Simulation summary

β-ZrF4(100) surface, top Zr atom (originally bonded to 6 F) carrying 3 Cl (the surface has 3 F fewer), 1.54 nm² cell by r2SCAN+rVV10 (remark: a state may be metastable) => Bader charge of the Zr atom 2.66 e, total Bader charge of the ligands -1.81 e, outward displacement of the Zr atom 0.09 Å, length of the Zr atom's shortest bond to the surface 2.10 Å, number of the Zr atom's remaining bonds to the surface 4